Calculated properties

With PBEsol, we obtain for Br5 Cl1 K1 Mg1 Sb1 (space group P1) (remark: doubtful) an electron effective mass m* of 1.01 m₀.
Calculations on Sr4Cu4SOSe2F4 (space group I4mm) with AM05 yield an electron effective mass m* of 0.30 m₀.
With TASK, we obtain for BeHgS2 (space group I-42d) an electron effective mass m* of 0.31 m₀.
Calculations on O3 V1 Zn1 (space group Cmcm) with TM yield an electron effective mass m* of 1.47 m₀.
Calculations on Br4 Ca1 K2 (space group C2/m) with PBEsol yield an electron effective mass m* of 0.35 m₀.
With HSE06+D3(BJ), we obtain for ordered HfSe0.5S1.5 (space group Pm) an electron effective mass m* of 0.45 m₀.
Calculations on F18 Ge1 Sn2 Sr3 (space group R32) with BLYP+D3(BJ) yield an electron effective mass m* of 0.76 m₀.
Calculations on Al2 In3 N2 P3 (space group Imm2) with WC yield an electron effective mass m* of 0.10 m₀.
Calculations on Ag1 B1 S2 (space group C2/c) with r²SCAN yield an electron effective mass m* of 0.77 m₀.
Calculations on a sheet of Cd1 Pb3 S1 Se3 (space group Imm2) (1 monolayer) with HSE06 yield an electron effective mass m* of 0.23 m₀.
With PBEsol, we obtain for O4 Sc1 V1 (space group Cmcm) an electron effective mass m* of 1.07 m₀.
Calculations on Lu1 O2 P2 Y1 Zn2 (space group P2/m) with r²SCAN yield an electron effective mass m* of 0.39 m₀.
With HSE03, we obtain for ordered In0.8Al0.2P0.8As0.2 (space group I-4m2) an electron effective mass m* of 0.10 m₀.
Calculations on Ge1 O6 Pb1 Te1 (space group P312) with r²SCAN yield an electron effective mass m* of 0.42 m₀.
With r²SCAN, we obtain for C1 N4 Na4 Si1 (space group C2/m) an electron effective mass m* of 0.56 m₀.
Calculations on Au1 Br3 K1 (space group C2/m) with r²SCAN yield an electron effective mass m* of 0.34 m₀.
With HISS, we obtain for Ba1 Cl6 In1 Li1 (space group P312) an electron effective mass m* of 0.67 m₀.
With HSE06, we obtain for BiIn3S6 (space group P21/m) an electron effective mass m* of 0.47 m₀.
With LDA, we obtain for Ba1 Sn2 Te3 (space group P-1) (remark: doubtful) an electron effective mass m* of 0.16 m₀.
With LAK, we obtain for a sheet of S1 Se1 Sn1 (space group P63mc) (4 monolayers) an electron effective mass m* of 0.35 m₀.
With HSEsol, we obtain for Ba1 O6 Sc2 Sr2 (space group I4/mmm) an electron effective mass m* of 1.02 m₀.
With rVV10, we obtain for Hg1 S6 Zn5 (space group P1) an electron effective mass m* of 0.14 m₀.
Calculations on Au2 O1 Rb4 (space group C2/m) with r²SCAN yield an electron effective mass m* of 0.63 m₀.
Calculations on SiGe3C6 (space group Cm) with GFN1-xTB (tight binding) yield an electron effective mass m* of 0.99 m₀.
With PBEsol+D3, we obtain for a sheet of ordered BiSbTe0.5Se2.5 an electron effective mass m* of 0.11 m₀.
Calculations on a sheet of HfZr4Se10 (space group C2/m) (1 layer) with r2SCAN+D3(BJ)-ATM (remark: doubtful) yield an electron effective mass m* of 0.41 m₀.
Calculations on Cr1 S2 (space group R3m) with rMGGAC yield an electron effective mass m* of 1.30 m₀.
With LDA, we obtain for I6 In2 Zr1 (space group R-3) an electron effective mass m* of 1.38 m₀.
Calculations on Nb1 O5 V1 (space group Pmn21) with r2SCAN+rVV10 yield an electron effective mass m* of 1.53 m₀.
With r²SCAN, we obtain for ordered In0.5Al0.5Se (space group C2/c) an electron effective mass m* of 0.26 m₀.
With MS0, we obtain for ordered Mg0.4Zn0.6S0.2Te0.8 (space group R3m) an electron effective mass m* of 0.14 m₀.
With r²SCAN, we obtain for ordered Cd0.4Zn0.6S0.2Te0.8 (space group R3m) an electron effective mass m* of 0.13 m₀.